First-principles data

Crystal	Symmetry	System	Theory	Remark	Result
aqueous-phase Si–H bond breaking induced by HF2⁻ in the Si(SiH3)(SnH3)(OH)–H cluster representing SiGeSn	-	reactants plus 3 explicit H2O, etchant conc. 1 M, direct non-adduct route	ωB97M-V/SMD//B3LYP-D4	this method missed its lab check; the change with temperature is unreliable; a lower path may exist	activation free energy at 80 °C (largest rise from the reactants or any earlier minimum) 130.5 kJ/mol; log10 of the Eyring rate constant per bond (s⁻¹) at 80 °C and 1 M etchant -6.4
monoclinic ordered Sc0.125Al0.875N	#8	Ta interstitial defect (Ta_i), alloy with an ordered atomic arrangement	r2SCAN with HSE06 band edges	a lower state may be missing; an unsure finite-size correction	ZPL position for hole capture by a center of charge +2 2.84 eV; relaxation energy E_rel (hole capture, initial charge +2) 0.69 eV; mean phonon energy ħω for hole capture at q = +2 76 meV; lower bound to the Huang-Rhys S factor for hole capture at a centre in charge state +2 9.2; ΔEb (classical, nonradiative hole capture, q = +2) 1.65 eV; full width at half maximum of the emission band at 300 K for hole capture at charge +2 0.57 eV
splitting of surface-bound CH3 into surface-bound CH2 and one hydrogen adatom on the silicon/titanium-terminated (131) face of C54 TiSi2 (a-axis shortest, c-axis longest)	-	-	rev-vdW-DF2	-	carbon-hydrogen distance in the activated complex (bond being broken) 1.67 angstrom; TS imaginary mode frequency with a frozen slab (absolute value) 624 cm-1; net QTAIM charge on the adsorbate in the transition state -1.31 e; ZPE(TS) − ZPE(reactant state) -0.14 eV
non-crystalline In–Ga–Zn oxide with [In]:[Ga]:[Zn] = 2:2:1	-	In atom (bonded to 6 O; 3.58 Å from the defect) at interstitial H (charge -1; as H on metal; nearest metals In at 1.8 Å, In at 2.1 Å, Ga at 3.3 Å, Zn at 3.4 Å and In at 3.6 Å)	LAK on r2SCAN geometries	such values missed their lab check, which had only other elements; a learned potential made the glass; usually not the lowest form at this charge	quadrupole coupling constant C_Q of ¹¹⁵In -256 MHz
hydroxylated monoclinic ZrO2(-111), with 4.5 bridging OH per nm²	-	acetic acid adsorbed, 1.33 nm² cell	rev-vdW-DF2//r2SCAN+rVV10	not checked against measurements; includes a rearrangement of the surface	ΔE_ads for the molecularly adsorbed state (negative = stable) -1.36 eV
otherwise clean Si(111)2×2 with adatoms	-	reaction H* + H* → H2(g) (recombinative desorption) at an adatom and the nearest rest atom (Ge-H and Ge-H), 1.54 nm² simulation cell	r2SCAN+rVV10	not checked against measurements	reaction energy ΔEr to the isolated products 0.83 eV; energy change of reaction up to the adsorbed products 1.12 eV
isolated system of one neutral molybdenum atom and one neutral cesium atom	-	lowest state found, V(r)/(Z_1Z_2e²/4πε_0r)	scalar-relativistic r2SCAN	not checked against measurements	screening function of the repulsive pair potential at 0.8 Å 0.0157; screening function of the repulsive pair potential at 0.9 Å 0.0113; screening function of the repulsive pair potential at 1 Å 0.00830; screening function of the repulsive pair potential at 1.1 Å 0.00610; screening function of the repulsive pair potential at 1.2 Å 0.00448; screening function of the repulsive pair potential at 1.3 Å 0.00330
Si3N4	-	struck N lattice atom, one simulation in a 182-atom β-Si3N4 cell at 0 K, 20.6 eV transferred to an atom outside the threefold axes with 3 bonds to Si, momentum directed along [0.1 -0.05 -0.05 1], 38° from the direction of a bonded neighbour, Si atom at forward distance 1.4 Å and lateral offset 1.1 Å	r2SCAN molecular dynamics	-	PKA displacement magnitude Δr(t = 2.72 fs) 0.45 angstrom; PKA displacement magnitude Δr(t = 3.45 fs) 0.56 angstrom; PKA displacement magnitude Δr(t = 5.06 fs) 0.77 angstrom; PKA displacement magnitude Δr(t = 7.81 fs) 1.07 angstrom; PKA displacement magnitude Δr(t = 11.77 fs) 1.45 angstrom; PKA displacement magnitude Δr(t = 18.28 fs) 1.92 angstrom